When the reaction Si-Si + HCl → Si-Cl + H-Si of one molecule with one Si-Si bond in silicon-rich hydrogenated amorphous silicon nitride (SiN:H) with 13% H (modelled as Si52N56H16) (at one 2.41 Å bond picked as typical, with the attacked Si bonded to 1 H, 2 N and 1 Si, and the leaving Si to 3 N and 1 Si at angles of 107°, 110° and 111° to the bond) is calculated with transition-state theory on r2SCAN+rVV10 (remark: not checked against measurements; the glass is a bond-switching model; other bonds change too; no tunnelling or back reaction), the lg A at 900 °C (prefactor A in s⁻¹, incl. ZPVE contribution) is 13.2. We ran HSE06 on r2SCAN geometries on a Zn atom (bonded to 4 O at 1.91 to 2.09 Å) in Ga-Zn-O in the amorphous phase (Ga:Zn at. ratio 1:5) (defect-free quenched configuration #4) (remark: such values missed their lab check; a learned potential made the glass) and found that its nuclear quadrupole coupling constant C_Q of ⁶⁷Zn is 27.4 MHz. When CH3NH2(ads) on Pt(111) is calculated with rev-vdW-DF2, the adsorption zero-point energy difference, adsorbed minus free state is 0.1 eV, the q_ads (Bader) is 0.29 e, the change in work function due to adsorption of one adsorbate per 1.29 nm² is -0.99 eV and the highest-frequency harmonic mode of the adsorbate is 3385 1/cm. We ran r2SCAN+rVV10 on the band of the symmetric C-H stretch of CH3 bonded to N (5 modes per cell) at the reacting site after the step Ti(NMe2)4 → Ti(NMe2)3* + NMe2* on Ir(111) (clean) (in-plane cell area of 1.0 nm²) (remark: not checked against measurements; the product may have lower forms) and found that its IR intensity per cell with the field normal to the surface is 110 km/mol. We ran HSE on a regular As-As bond with added H and F near the interface of Al2O3 on As-terminated In0.5Ga0.5As(001) (at a depth of 1.2 Å in In0.5Ga0.5As, measured from interface 1 between its upper As-terminated (001) face and Al2O3) (remark: one site in one model; one charge is only metastable; includes a wider rearrangement of the stack; this method missed its lab check) and found that its Et − Ev (+1/0), In0.5Ga0.5As is -0.27 eV and its Et − Ev (0/-2), In0.5Ga0.5As is 1.19 eV. We ran HSE on a Ru_i center in alpha-aluminum oxide (charge +1, spin 1/2, about Ci symmetry, nucleus: O with 4 Al at 1.85 to 1.99 Å, 4.69 Å from the atom with the most spin, mean of 2 alike) and found that its ¹⁷O principal hyperfine coupling constant (smallest in magnitude) is -3.87 MHz, its ¹⁷O A-tensor eigenvalue of intermediate magnitude is -3.88 MHz, its ¹⁷O HFC principal value Aii (greatest in magnitude) is -5.60 MHz and its core-polarization contribution to the ¹⁷O isotropic hyperfine coupling constant is 0.29 MHz. We ran HISS on an Al_Ti center in anatase titania (M_tot = 1 μ_B at q = 0, M_tot = 0 μ_B at q = -1) (remark: the same atoms are lower as another defect; the carrier changes its orbital on the way; the host also self-traps holes; from an extrapolated curve; such barriers missed their lab check, and real ones can be far lower) and found that its classical barrier to hole trapping by the defect in charge state -1, from configuration-coordinate curves is 0.01 eV. When the gas-phase dissociative electron attachment e⁻ + Cr(CO)4(CNMe) → Cr(CO)4 + CNMe⁻ (as loosely held pieces) (CNMe: methyl isocyanide) is calculated with PBE0-D3(BJ)//ωB97X-D3(BJ) (remark: not checked against measurements), the thermochemical threshold at 0 K is 2.28 eV. When the fragmentation of surface-bound SiH3CH3 into CH3 and SiH3 adsorbates on Si-terminated Mo3Si(110) after preadsorption of 17.7 × 10¹⁴ F atoms/cm² (in-plane cell area 1.35 nm²) is calculated with optB88-vdW//rev-vdW-DF2 (remark: the same calculation in rev-vdW-DF2 missed its lab check on clean surfaces' barriers; the surface itself rearranges; the layer rearranges into a higher form than its reference, and a lower one may exist; only an estimate, as no saddle converged), the forward barrier Ea,fwd, referenced to the adsorbed reactant is 3.89 eV, the reverse activation barrier from the separately adsorbed products is 1.22 eV and the saddle-point energy with respect to the gaseous reactant is 3.52 eV. When a near-interface Si vacancy in HfO2/Si(001) (4.6 Å into the Si from interface 2, the lower (001) face of Si against HfO2, at a site bonded to 4 Si) is calculated with r²SCAN (remark: one site in one model; the same calculation in HSE06 missed its lab check), the effective correlation energy U_eff at charge state +1 is 0.03 eV. We ran r2SCAN ΔSCF on the N_O–N_O center in sinoite (disilicon dinitride oxide) (charge +2, atom: Si with 4 N at 1.68 to 1.95 Å, 1.9 Å from the defect) (remark: such values missed their lab check; the frozen core may make Si's shifts 10 to 20% too large; less sure, as charge may have moved towards the hole) and found that its Si 2p core-level shift (CLS) referenced to the ideal bulk crystal is 1.46 eV and its screening contribution to the Si 2p binding-energy shift with respect to the pristine crystal is -0.30 eV. When Mg_2 on bare Ge(100)-p(2×2) featuring buckled surface dimers, no passivation (lowest-energy structure found, unreacted with the surface) is calculated with HSE06+D3(BJ)//r2SCAN+rVV10 (remark: the same calculation in r2SCAN+rVV10 missed its lab check; may include a change of the surface itself; the flat form may be barely stable, or a saddle; the flat form isn't level), the −E_form per atom of the adsorbed cluster, relative to isolated adatoms (positive = stable) is 0.10 eV, the energy to remove one atom from the cluster as an isolated adatom is 0.20 eV and the average binding energy per atom of the supported cluster, free-atom reference (positive = bound) is 1.86 eV.